DFT results

PBEsol on r2SCAN geometries run on Zr in P6_3/mmc, hexagonal, Si at an interstitial site (Si_i) (remark: not checked against measurements) finished: solution energy (against bulk Si) = 0.23 eV
rev-vdW-DF2 run on reaction Mo(PhMe)2(g) + 10 CH3OH(g) → Mo(s) + 10 CO(g) + 14 CH4(g) (remark: this method missed its lab check, putting depositions too far uphill) finished: electronic reaction energy = 0.66 eV, reaction free energy with each gas at 1 bar (200 °C) = -9.50 eV, reaction free energy with each gas at 1 bar (300 °C) = -11.32 eV, reaction free energy with each gas at 1 bar (400 °C) = -13.11 eV
r2SCAN+rVV10 run on atomic N on OH/NH-covered β-Si3N4(0001) (6.0 and 6.0 per square nanometre, respectively), θ = 0.67 nm⁻² (remark: the surface is metastable, as it has a lower form; a bond of the surface opens) finished: net Bader charge on the adsorbate = -0.96 e, vacuum level shift on adsorption = -0.19 eV, magnitude of the adsorbate's Hirshfeld spin moment = 0.53 μB
HSE06 on r2SCAN geometries run on a-Ga-Zn-O (cation ratio Ga:Zn = 1:1), Zn atom (neighbours O at 1.92, 1.95, 2.01 and 2.07 Å; nearest metal Zn at 2.73 Å; 4.29 Å from the defect) at interstitial H (charge 0; as H on metal; nearest metals Zn at 1.7 Å, Zn at 1.8 Å, Ga at 3.2 Å, Ga at 3.3 Å and Ga at 3.3 Å) (remark: a learned potential made the glass; the structure isn't a minimum in HSE06; this form is never the stable one in HSE06) finished: net s spin on the atom (in its PAW sphere) = -0.001 electrons, net p spin on the atom (in its PAW sphere) = 0.000 electrons, net d spin on the atom (in its PAW sphere) = 0.003 electrons
r2SCAN+rVV10 run on antipolar Pbca HfO2 (210) slab in vacuum (7 cation layers), Miller indices referred to a 10.0 × 5.2 × 5.0 Å cell, clean surface (remark: not checked against measurements; the k-mesh can miss a band edge) finished: ionisation energy (face with the higher vacuum level) = 5.55 eV, ionisation energy (face with the lower vacuum level) = 5.44 eV, electron affinity (face with the higher vacuum level) = 1.75 eV, electron affinity (face with the lower vacuum level) = 1.64 eV, theoretical band gap (counting any surface states) = 3.80 eV
r2SCAN run on 4H-SiC, pair made of a Be-on-Si substitution and O at an interstitial site (Be_Si–O_i), 4H polytype, charge -2, Cs symmetry, local vibrational mode: the highest of 5, mainly a stretch of C-O finished: share of the mode's kinetic energy (on the defect's O) = 0.47, share of the mode's kinetic energy (on a C 1.42 Å from the defect's O) = 0.44, share of the mode's kinetic energy (on the defect's Be) = 0.06, angle of the motion from the c axis (for the defect's O) = 13 degrees
B2GP-PLYP-D3(BJ)//ωB97X-D3(BJ) run on gaseous RuF(NH2), name: amidofluororuthenium (remark: not checked against measurements; spin-contaminated) finished: adiabatic ionization energy = 8.88 eV
r2SCAN run on hexagonal La2O3 in P-3m1, In migration by the vacancy mechanism, path: the lowest for long-range travel within one plane, on La's site, paired with a vacancy of La, charge -3 (remark: a rival form or path lies close; not checked against measurements) finished: migration barrier at a hydrostatic volume change of -1.5% = 1.491 eV, migration barrier at a hydrostatic volume change of +1.5% = 1.458 eV, migration barrier at -2% biaxial strain in the (001) plane = 1.173 eV, migration barrier at +2% biaxial strain in the (001) plane = 1.605 eV, migration barrier at -1% strain under uniaxial stress along [100] in the most favourable orientation = 1.385 eV, migration barrier at +1% strain under uniaxial stress along [100] in the most favourable orientation = 1.454 eV
r2SCAN ΔSCF on r2SCAN+rVV10 geometries run on bare (110) face of RuAl, surface Ru atom (bonded to 6 Al and 4 Ru, and to Si and I of the adsorbate; 0.2 Å above the adsorbate-free surface's top heavy atom) beside reacted SiH2I2 (split into SiH (on Ru), H (on Ru), I (on Ru) and I (on Al and Ru)), θ = 1.00 nm⁻² (remark: its lab check passed, but had no case like this; its calibration, in a metal, may not carry over; other products may be lower) finished: core-level Ru 3d5/2 binding energy (from the Fermi level, calibrated to one measured line) = 279.09 eV
RPBE//rev-vdW-DF2 run on dissociation of adsorbed SiI into adsorbed I and adsorbed Si on the Si-terminated NbSi2(10-12) surface (remark: a pose with a barely broken bond is lower; the saddle is mainly another motion than the bond's breaking) finished: activation barrier from the adsorbed reactant = 0.56 eV
B3LYP-D4/C-PCM with no outer waters run on [MoO3(C2H4NO2)(OH)]²⁻ dianion in the aqueous phase, distorted trigonal bipyramidal, singlet, ligand bound by 1 amine N; ligand, in any protonation state: glycinate finished: O-H bond length of the most positive H = 0.999 Å, zero-point energy = 241.3 kJ/mol, coordination number of Mo = 5
r2SCAN run on amorphous InGaZnO4 (cooled at 3 K/ps), O atom (bonded to 1 Ga and 3 Zn; to 1 Ga and 2 Zn without the defect; 3.75 Å from the defect) at an O vacancy (charge +2; the missing O was bonded to 1 In, 1 Ga and 1 Zn; nearest metals Zn at 2.2 Å, Ga at 2.5 Å, In at 2.7 Å, Ga at 3.2 Å and In at 3.4 Å) (remark: not checked against measurements; a learned potential made the glass; without the cell's charged background, about 0.2 eV higher per unit of positive charge; with the core hole its sign may differ) finished: initial-state O 1s binding-energy shift (relative to its element's mean in the defect-free film) = 0.02 eV, initial-state O 1s binding-energy shift (relative to the same atom without the defect) = 0.18 eV